First-principles data

## trigonal C₃Ge₄Si (P3m1, #156)
HSE06 hybrid DFT results
volume: 14.8 Å³ per atom

## rhombohedral BaPd₂Sn (R3̄m, #166)
r2SCAN meta-GGA results
volume: 26.0 Å³ per atom

## orthorhombic Al₂CrFe₂Re₃ (Fmmm, #69)
DFT (PBEsol) results
volume: 12.8 Å³ per atom

## HfRuP (P-62m)
r2SCAN meta-GGA results
volume: 14.9 Å³ per atom